Calculated properties

According to LC-ωPBE, the Te_P defect in chalcopyrite-type CuPN2 (1 of 8 replaced) (remark: doubtful) has a calculated widest gap near the Fermi level of 6.033 eV.
According to HISS+SOC, the (11-20) surface of Li4CaSb2 in R-3m (9.3 Å film) has a calculated smallest direct gap of 1.673 eV.
According to PBEsol, rhombohedral Ba4SiGe (11-20) in R-3m (t_film = 11.1 Å) has a work function of 2.40 eV.
At the LDA level, the (010) surface of Ba2SbSnP in P21/m (4.6 Å film) shows a calculated band gap of 0.34 eV.
According to PET-OMat-S (machine-learned potential), the neutral Vac_Hf defect (site 2 of 2) in tetragonal BaSr2Hf3O9 in P4/mmm (relative to the pure elements, supercell of 30 atoms) has a defect formation energy of 16.76 eV.
According to r2SCAN, the (110) surface of LaAu2 in Imma (3.9 Å film) has a density of states within about 0.2 eV of the Fermi level of 0.786 states/eV per atom.
At the HSE06 level, monoclinic In5GaSb6 in C2 shows a calculated smallest direct gap of 0.301 eV and a hole mass (harmonic mean over directions) of 0.046 m_e.
At the LAK level, the neutral Os_i defect in cubic NbOsSb in F-43m (relative to the pure elements, supercell of 24 atoms) (remark: doubtful: it includes the strain energy of another functional's geometry) shows a defect formation energy of 3.80 eV.